Simulation summary

Compound; Symmetry; Case; Functional; Remark; Result
B-tantalum(V) oxide; -; W interstitial defect (W_{i}); HSE; "a lower state may be missing; an unsure finite-size correction; this method missed its lab check on levels"; "E_ZPL (hole capture, initial charge +5) 2.61 eV; lattice relaxation energy for hole capture by the +5 charge state 1.10 eV; mean phonon energy of the q → q + 1 hole-capture transition with q = +5 77 meV; lower limit on the Huang–Rhys factor for hole capture by a center of charge +5 14.2; classical activation barrier to radiationless hole capture at a centre of charge +5 0.53 eV; PL peak position for radiative hole capture by the +5 charge state 1.52 eV"
ScAl7N8; #8; Ni interstitial defect (Ni_{i}), an ordered alloy; r2SCAN with HSE06 band edges; a lower state may be missing; "E_ZPL (hole capture, initial charge 0) 2.92 eV; lattice relaxation energy for hole capture by the 0 charge state 0.67 eV; mean phonon energy of the q → q + 1 hole-capture transition with q = 0 76 meV; lower limit on the Huang–Rhys factor for hole capture by a center of charge 0 8.8; classical activation barrier to radiationless hole capture at a centre of charge 0 1.89 eV; photoluminescence linewidth at 300 K for recombination of a valence-band hole with the defect in charge state 0 0.56 eV"
rutile magnesium difluoride; -; substitutional Ta on the Mg site (Ta_{Mg}); r2SCAN with HSE06 band edges; an unsure finite-size correction; "E_ZPL (hole capture, initial charge +1) 5.03 eV; lattice relaxation energy for hole capture by the +1 charge state 1.65 eV; mean phonon energy of the q → q + 1 hole-capture transition with q = +1 67 meV; lower limit on the Huang–Rhys factor for hole capture by a center of charge +1 24.8; classical activation barrier to radiationless hole capture at a centre of charge +1 1.73 eV; photoluminescence linewidth at 300 K for recombination of a valence-band hole with the defect in charge state +1 0.84 eV"
wurtzite CdS; P63mc; Ru on Cd's site; r2SCAN+rVV10 with HSE06 band edges; -; "zero-phonon line for electron capture in charge state +2 1.43 eV; Franck-Condon shift d_FC for capture of an electron by a center of charge +2 0.43 eV; average vibrational quantum for electron capture by a centre of charge +2 32 meV; lower bound on the HR factor for electron capture at charge +2 13.4; classical electron capture barrier ΔE_b (initial charge +2) 0.57 eV; photoluminescence linewidth at 300 K for recombination of a conduction-band electron with the defect in charge state +2 0.37 eV"
ceria (cerium(IV) oxide); #225; C interstitial defect (C_{i}); HSE; "a lower state may be missing; this method missed its lab check on levels"; "E_ZPL (hole capture, initial charge +3) 2.63 eV; lattice relaxation energy for hole capture by the +3 charge state 0.93 eV; mean phonon energy of the q → q + 1 hole-capture transition with q = +3 74 meV; lower limit on the Huang–Rhys factor for hole capture by a center of charge +3 12.6; classical activation barrier to radiationless hole capture at a centre of charge +3 0.78 eV; PL peak position for radiative hole capture by the +3 charge state 1.70 eV"
monoclinic HfO2; P21/c; Na on Hf's site; r2SCAN with HSE06 band edges + a polaron self-interaction correction; a charge may not be stable; "zero-phonon line for electron capture in charge state -2 4.03 eV; Franck-Condon shift d_FC for capture of an electron by a center of charge -2 1.40 eV; average vibrational quantum for electron capture by a centre of charge -2 58 meV; lower bound on the HR factor for electron capture at charge -2 24.1; classical electron capture barrier ΔE_b (initial charge -2) 1.24 eV; photoluminescence linewidth at 300 K for recombination of a conduction-band electron with the defect in charge state -2 0.75 eV"
YAl3N4; #8; substitutional Zn on the Al site (Zn_{Al}), an ordered alloy, on the 2a site with 4 N neighbours at a mean 1.96 Å; HSE; not checked against measurements; "zero-phonon line for electron capture in charge state 0 3.06 eV; Franck-Condon shift d_FC for capture of an electron by a center of charge 0 0.59 eV; average vibrational quantum for electron capture by a centre of charge 0 64 meV; lower bound on the HR factor for electron capture at charge 0 9.2; classical electron capture barrier ΔE_b (initial charge 0) 2.57 eV; emission maximum assuming radiative electron capture by a center of charge 0 2.47 eV"
β-gallia; #12; substitutional Li on the Ga site (Li_{Ga}), on the 4i site with 4 O neighbours at a mean 1.85 Å; r2SCAN with HSE06 band edges + a polaron self-interaction correction; a lower state may be missing; "zero-phonon line for electron capture in charge state -1 1.99 eV; Franck-Condon shift d_FC for capture of an electron by a center of charge -1 1.16 eV; average vibrational quantum for electron capture by a centre of charge -1 58 meV; lower bound on the HR factor for electron capture at charge -1 20.0; classical electron capture barrier ΔE_b (initial charge -1) 0.15 eV; photoluminescence linewidth at 300 K for recombination of a conduction-band electron with the defect in charge state -1 0.68 eV"